DFT results

vacuum-separated Hf₀.₅Zr₀.₅O₂ (111) slab containing 5 cation planes and constructed from the nonpolar orthorhombic structure (space group Pbcn), Miller indices referred to a 4.9 × 5.7 × 5.2 Å cell, alternating Hf and Zr planes, 1 HF adsorbed per 48 Å² cell on each surface / one-shot HSE06 on r2SCAN+rVV10 orbitals and geometries (remark: not checked against measurements; it may have no barrier to the lower form; sensitive to the arrangement of H; only metastable; the k-mesh can miss a band edge) / EA (bulk band edge, higher-vacuum-level surface): 2.41 eV / bulk-referenced electron affinity (lower-vacuum-level side): 2.32 eV
bare Ni(111), ordered monolayer of the phosphonic acid C11H26NO3P (R-PO(OH)2 → RPO3H* + ½ H2, R = 11-aminoundecyl), 3.85 molecules per nm², 1 per cell / rev-vdW-DF2 (remark: this kind of calculation missed its lab check; such tilts were far too large) / chain tilt θ_t away from the perpendicular to the surface: 47 deg
the reaction H2* → 2 H* on Rh(211) precovered with 2.2 hfac per nm², 1.78 nm² cell, hfac: hexafluoroacetylacetonate / optB88-vdW//rev-vdW-DF2 (remark: the same calculation in rev-vdW-DF2 missed its lab check on clean surfaces' barriers; the search may have missed a lower arrangement of the layer; the clean surface's cell may differ in width) / transition-state destabilisation relative to the clean surface, both energies referenced to the gas (positive = less stable): 0.31 eV
amorphous In-Ga oxide (In:Ga = 1:1), O atom (bonded to 3 Ga; 2.64 Å from the defect) at an O vacancy holding one H (charge +1; as H on metal; the missing O was bonded to 1 In and 2 Ga; nearest metals Ga at 1.6 Å, In at 2.1 Å, Ga at 2.1 Å, In at 3.5 Å and Ga at 3.7 Å) / LAK on r2SCAN geometries (remark: such values missed their lab check; a learned potential made the glass; the sign means little, as η is near 1) / C_Q (e²qQ/h) of ¹⁷O: -4.69 MHz